First-principles data

formula	space group	case	method	result
Ir4Pt	No. 87	(110)-oriented surface, 8.6 Å thick film	GGA-PBEsol	average nearest-neighbour interatomic distance 2.626 Å; z_max − z_min of the slab's atomic positions 7.438 Å; shortest interatomic distance d_min 2.600 Å
HfSSe	No. 156	2D sheet, 2-layer-thick film	PBE+D3(BJ)	average nearest-neighbour interatomic distance 2.582 Å; thickness d from the bottommost to the topmost atom 8.987 Å; average layer-to-layer distance 5.952 Å
rock-salt InN	Fm-3m	(001) surface, 7.1 Å film	GGA-PBE	average nearest-neighbour interatomic distance 2.334 Å; z_max − z_min of the slab's atomic positions 4.670 Å; shortest interatomic distance d_min 2.334 Å
Mg2CdZnO4	Amm2	(010) surface, 4.0 Å film	GGA-PBE	average nearest-neighbour interatomic distance 1.942 Å; z_max − z_min of the slab's atomic positions 2.895 Å; shortest interatomic distance d_min 1.897 Å
Zn5S4Se	Imm2	(100) surface, 3.8 Å film	r²SCAN	average nearest-neighbour interatomic distance 2.259 Å; z_max − z_min of the slab's atomic positions 2.731 Å; shortest interatomic distance d_min 2.243 Å
InGaSeTe	No. 160	2D sheet, 1L	PBE+D3(BJ)	average nearest-neighbour interatomic distance 2.638 Å; thickness d from the bottommost to the topmost atom 5.241 Å; cell parameter a 4.038 Å
SrGaAl2As	No. 156	(11-20)-oriented surface, 8.5 Å thick film	r²SCAN	average nearest-neighbour interatomic distance 2.647 Å; z_max − z_min of the slab's atomic positions 6.941 Å; shortest interatomic distance d_min 2.488 Å
PtPdSi2	Pmc21	(010) surface, 12.0 Å film	GGA-PBEsol	average nearest-neighbour interatomic distance 2.396 Å; z_max − z_min of the slab's atomic positions 10.75 Å; shortest interatomic distance d_min 2.361 Å
BN	P-6m2	sheet, 3 layers	rVV10	average nearest-neighbour interatomic distance 1.456 Å; thickness d from the bottommost to the topmost atom 6.657 Å; average layer-to-layer distance 3.328 Å
NbRu2Al	Fm-3m	(110) surface, 8.7 Å film	GGA-PBE	average nearest-neighbour interatomic distance 2.598 Å; z_max − z_min of the slab's atomic positions 6.753 Å; shortest interatomic distance d_min 2.541 Å
TiGeSi	-	film with its surfaces parallel to the (010) planes, slab thickness of about 9 Å, indexed in the ordered cell, Ge atoms nearest the surface replaced with C	GGA-PBEsol	average nearest-neighbour interatomic distance 2.035 Å; thickness d from the bottommost to the topmost atom 6.311 Å; nearest-neighbor distance between a substituted site and the rest of the film 1.821 Å
Hf3TiCN3	No. 99	(110)-oriented surface, 11.3 Å thick film	GGA-PBE	average nearest-neighbour interatomic distance 2.170 Å; z_max − z_min of the slab's atomic positions 9.246 Å; shortest interatomic distance d_min 2.094 Å
LiFe6Ge4	No. 166	(0001)-oriented surface, 19.1 Å thick film	GGA-PBEsol	average nearest-neighbour interatomic distance 2.429 Å; z_max − z_min of the slab's atomic positions 17.88 Å; shortest interatomic distance d_min 2.411 Å
NbVO5	No. 8	(010)-oriented surface, 5.5 Å thick film	r²SCAN	average nearest-neighbour interatomic distance 1.732 Å; z_max − z_min of the slab's atomic positions 4.987 Å; shortest interatomic distance d_min 1.589 Å
TaW2C3	No. 187	(11-20)-oriented surface, 7.3 Å thick film	GGA-PBEsol	average nearest-neighbour interatomic distance 2.108 Å; z_max − z_min of the slab's atomic positions 5.829 Å; shortest interatomic distance d_min 2.018 Å
Cu3Au-type PdCu3	-	(111)-oriented surface, 6.3 Å thick film	GGA-PBEsol	average nearest-neighbour interatomic distance 2.546 Å; z_max − z_min of the slab's atomic positions 4.221 Å; shortest interatomic distance d_min 2.530 Å
lithium tetrathiophosphate	No. 121	(100)-oriented surface, 14.0 Å thick film	GGA-PBE	average nearest-neighbour interatomic distance 2.185 Å; z_max − z_min of the slab's atomic positions 13.65 Å; shortest interatomic distance d_min 2.026 Å
Ta2WCo9	No. 166	(0001)-oriented surface, 12.3 Å thick film	GGA-PBEsol	average nearest-neighbour interatomic distance 2.451 Å; z_max − z_min of the slab's atomic positions 10.22 Å; shortest interatomic distance d_min 2.404 Å
TiNbC2	P4/mmm	(110) surface, 4.4 Å film	GGA-PBEsol	average nearest-neighbour interatomic distance 2.127 Å; z_max − z_min of the slab's atomic positions 2.246 Å; shortest interatomic distance d_min 2.126 Å
Nb3CN2	No. 71	(001)-oriented surface, 14.1 Å thick film	GGA-PBEsol	average nearest-neighbour interatomic distance 2.139 Å; z_max − z_min of the slab's atomic positions 12.44 Å; shortest interatomic distance d_min 2.052 Å
In3Al2As5	No. 44	(100)-oriented surface, 6.3 Å thick film	GGA-PBEsol	average nearest-neighbour interatomic distance 2.521 Å; z_max − z_min of the slab's atomic positions 4.877 Å; shortest interatomic distance d_min 2.432 Å
CrB-type BaPb	-	(001)-oriented surface, 14.4 Å thick film	GGA-PBEsol	average nearest-neighbour interatomic distance 3.343 Å; z_max − z_min of the slab's atomic positions 12.29 Å; shortest interatomic distance d_min 3.011 Å
molybdenum hemicarbide	No. 60	(010)-oriented surface, 6.1 Å thick film	GGA-PBE	average nearest-neighbour interatomic distance 2.073 Å; z_max − z_min of the slab's atomic positions 4.636 Å; shortest interatomic distance d_min 2.035 Å
Ge7C	No. 156	(11-20)-oriented surface, 5.7 Å thick film	GGA-PBEsol	average nearest-neighbour interatomic distance 2.270 Å; z_max − z_min of the slab's atomic positions 4.782 Å; shortest interatomic distance d_min 1.560 Å